Computed values

clean (111) surface of copper, reaction [C4H9S]* + AlCl3 → Cl* + [C4H9S]AlCl2 at a full inhibitor layer of butanethiol (bound by BuSH → C4H9S* + ½ H2; 6.1 per nm²), 1.48 nm² surface unit cell; r2SCAN+rVV10; Bader atomic charge of the Cu atom taking part in the reaction, at the transition state: 0.11 e; Bader atomic charge of the S atom taking part in the reaction, at the transition state: -0.49 e; Bader atomic charge of the Al atom taking part in the reaction, at the transition state: 2.42 e; Bader atomic charge of the Cl atom taking part in the reaction, at the transition state: -0.77 e